* FeNbO6Ta (space group Cm): HSE06 mean distance from Nb to its 4 nearest neighbours 1.895 Å, mean distance from Ta to its 4 nearest neighbours 1.903 Å